DFT results

ScW2N5 (space group Cmcm) was studied in r2SCAN meta-GGA, where its V/N equals 12.5 Å³/atom.

SnGeC (space group P-1) was studied in r2SCAN meta-GGA, where its formation energy from the elements equals 0.05 eV/atom.

CuV2S4 (space group Fd-3m) was studied in r2SCAN+rVV10, where its calculated band gap equals 0.00 eV. As measured, it has a band gap of 0 eV (spinel, a metal, no gap).

Cu2FeAlO5 (space group P-1) was studied in r2SCAN+U, where its formation energy from the elements equals -1.75 eV/atom.